RPA+ on r²SCAN's orbitals run on θ-Al2O3, neutral vacancy on the O sublattice (on the site with bonds of Al 1.75, Al 1.87, Al 1.87 Å), q = 0 (remark: this method missed its lab check) finished: formation energy (against half a free O2 molecule) = 7.09 eV
RPA+ on r²SCAN's orbitals run on rutile GeO2, neutral vacancy on the O sublattice, q = 0 (remark: this method missed its lab check) finished: formation energy (against half a free O2 molecule) = 5.31 eV
r2SCAN run on CsCl-type CsI, neutral vacancy on the I sublattice, q = 0, unpaired electrons: 1 (remark: this method missed its lab check) finished: formation energy (against half a free I2 molecule) = 4.08 eV